DFT results

Within r2SCAN, a (10-14)-oriented Zr2InC surface [R-3m, #166] is found to have an E_vac − E_F of 3.7 eV. Within r2SCAN, a (041)-oriented MgRhIn2 surface [Cmcm, #63] is found to have an E_vac − E_F of 3.2 eV. a (101)-oriented Hf2MnIr surface [P4/mmm, #123] (without spin polarization) was studied in r2SCAN, where its E_vac − E_F equals 3.3 eV. Within r2SCAN+rVV10, a (10-11)-oriented Ni6P2S surface [P-62m, #189] (without spin polarization) is found to have an E_vac − E_F of 5.1 eV.